Computed values

* B2NP (space group #122), -1% uniaxial strain along [100]: r2SCAN-L elastic strain energy 1.297 meV per atom, uniaxial normal stress (compression negative) -4.513 GPa
* aluminium nitride (space group #216), +2.4% shear strain between [001] and [110]: MEAM (force field) elastic strain energy 1.835 meV per atom, shear stress 2.360 GPa
* ZnGa2SiAs4 (space group #121), -2% biaxial strain in the (100) plane: OFR2 elastic strain energy 7.767 meV per atom, direction-averaged in-plane stress σ_ip (positive for tension) -2.672 GPa
* Al2GeTe (space group #122), +0.75% shear strain between [100] and [001]: r2SCAN elastic strain energy 0.195 meV per atom, shear stress 0.311 GPa
* AgNCO (space group #11), +1% biaxial strain in the (001) plane: rVV10 elastic strain energy 0.224 meV per atom, direction-averaged in-plane stress σ_ip (positive for tension) 0.238 GPa
* SnSTe (space group #24), -1% uniaxial strain along [100]: PBEsol elastic strain energy 0.188 meV per atom, uniaxial normal stress (compression negative) -0.184 GPa
* Cd2Hg2ZnS5 (space group R3m), +1.5% biaxial strain in the (0001) plane: r2SCAN+D4 elastic strain energy 3.206 meV per atom, direction-averaged in-plane stress σ_ip (positive for tension) 1.412 GPa
* famatinite (Cu3SbS4), +0.8% biaxial strain in the (100) plane: PET-MAD-S 1.6 (machine-learned potential) elastic strain energy 0.576 meV per atom, direction-averaged in-plane stress σ_ip (positive for tension) 0.607 GPa
* W (space group Im-3m), +2.25% uniaxial strain along [110], other dimensions held: GFN1-xTB (tight binding) elastic strain energy 12.07 meV per atom, uniaxial normal stress (compression negative) 9.368 GPa
* molybdenum monoboride (space group #141), +0.8% biaxial strain in the (100) plane: MACE-MPA-0 (machine-learned potential) elastic strain energy 2.654 meV per atom, direction-averaged in-plane stress σ_ip (positive for tension) 5.072 GPa
* MnCu4In (space group F-43m), +3% uniaxial strain along [110], other dimensions held: PET-OMat-S (machine-learned potential) elastic strain energy 5.892 meV per atom, uniaxial normal stress (compression negative) 4.275 GPa
* FeRh3Al2 (space group P4/mmm), +3% uniaxial strain along [100]: SevenNet-l3i5 (machine-learned potential) elastic strain energy 2.283 meV per atom, uniaxial normal stress (compression negative) 1.732 GPa
* rubidium hexachlorozirconate (space group #148), +3.6% biaxial strain in the (11-20) plane, other dimensions held: PET-MAD-S 1.6+D3(BJ) (machine-learned potential) elastic strain energy 6.607 meV per atom, direction-averaged in-plane stress σ_ip (positive for tension) 0.884 GPa
* TiZrSnS6 (space group #8), -1.6% biaxial strain in the (001) plane: rVV10 elastic strain energy 3.289 meV per atom, direction-averaged in-plane stress σ_ip (positive for tension) -1.506 GPa
* rock-salt tantalum(IV) carbide, +3% uniaxial strain along [111]: LAK (remark: doubtful) elastic strain energy 13.89 meV per atom
* wurtzite zinc monoselenide (space group #186), -4.5% biaxial strain in the (10-10) plane, other dimensions held: Stillinger-Weber (force field) elastic strain energy 50.38 meV per atom, direction-averaged in-plane stress σ_ip (positive for tension) -9.900 GPa
* CsKAg2ZrS4 (space group P2), +2.4% biaxial strain in the (010) plane: PBEsol elastic strain energy 5.287 meV per atom, direction-averaged in-plane stress σ_ip (positive for tension) 1.246 GPa
* ordered Cd0.2Zn0.8Se0.2Te0.8 (space group #160), +2.4% biaxial strain in the (10-10) plane: PET-MAD-S 1.6 (machine-learned potential) elastic strain energy 8.578 meV per atom, direction-averaged in-plane stress σ_ip (positive for tension) 1.963 GPa
* K2HfTeO6 (space group Fm-3m), -2.4% uniaxial strain along [001]: SevenNet-l3i5 (machine-learned potential) elastic strain energy 8.245 meV per atom, uniaxial normal stress (compression negative) -8.687 GPa
* LaInO3 (space group P63/mmc), -1% uniaxial strain along [11-20]: LDA elastic strain energy 0.709 meV per atom, uniaxial normal stress (compression negative) -1.419 GPa
* ordered Mg0.4Cd0.6S0.6Se0.4 (space group #160), +3% biaxial strain in the (0001) plane, other dimensions held: optB88-vdW elastic strain energy 16.07 meV per atom, direction-averaged in-plane stress σ_ip (positive for tension) 3.152 GPa
* SrLi2GeS2Se2 (space group #5), +1% biaxial strain in the (001) plane: r2SCAN elastic strain energy 1.202 meV per atom, direction-averaged in-plane stress σ_ip (positive for tension) 0.838 GPa
* Ca3SeC3 (space group #65), +1.5% uniaxial strain along [010], other dimensions held: PBEsol+D4 elastic strain energy 2.360 meV per atom, uniaxial normal stress (compression negative) 2.453 GPa
* ε-iron monosilicide, +1% biaxial strain in the (001) plane: PET-MAD-S 1.6 (machine-learned potential) elastic strain energy 2.620 meV per atom, direction-averaged in-plane stress σ_ip (positive for tension) 3.880 GPa
* SrRu2O6 (space group #162), +1.5% shear strain between [1-100] and [0001]: LDA elastic strain energy 0.415 meV per atom, shear stress 0.677 GPa
* Ta10MoW (space group C2/m), -1.5% biaxial strain in the (001) plane: EAM (force field) elastic strain energy 8.162 meV per atom, direction-averaged in-plane stress σ_ip (positive for tension) -5.015 GPa
* tungsten(III) fluoride (space group #12), +0.8% biaxial strain in the (001) plane: rVV10 elastic strain energy 1.490 meV per atom, direction-averaged in-plane stress σ_ip (positive for tension) 2.410 GPa
* GaAl2PAs2 (space group #119), +1% uniaxial strain along [001]: PET-MAD-S 1.6 (machine-learned potential) elastic strain energy 0.515 meV per atom, uniaxial normal stress (compression negative) 0.755 GPa
* Li6S2Se (space group I4/mmm), +0.75% biaxial strain in the (001) plane: PET-OMAD-S+D3(BJ) (machine-learned potential) elastic strain energy 0.492 meV per atom, direction-averaged in-plane stress σ_ip (positive for tension) 0.691 GPa
* PoO2 (space group Fm-3m), +1% biaxial strain in the (001) plane: PET-MAD-S 1.6+D3(BJ) (machine-learned potential) elastic strain energy 3.039 meV per atom, direction-averaged in-plane stress σ_ip (positive for tension) 3.579 GPa
* Ca3AlO (space group Pm-3m), -1% uniaxial strain along [110]: r2SCAN (remark: doubtful: the k-mesh, or the interpolation on it, may be too coarse) elastic strain energy 0.680 meV per atom, uniaxial normal stress (compression negative) -0.977 GPa
* CaPtN (space group P42/mmc), +4.5% biaxial strain in the (110) plane, other dimensions held: PET-MAD-S 1.6 (machine-learned potential) elastic strain energy 43.29 meV per atom, direction-averaged in-plane stress σ_ip (positive for tension) 8.276 GPa